Computed values

We ran r²SCAN on a Zn atom (bonded to 4 O at 1.91 to 2.04 Å) in reduced-density amorphous InGaZnO4 (ρ = 5.24 g cm⁻³) (defect-free, quenched sample 1) (remark: such values missed their lab check; a learned potential made the glass) and found that its quadrupole coupling C_Q of ⁶⁷Zn is 36.0 MHz and its field-gradient asymmetry η is 0.66.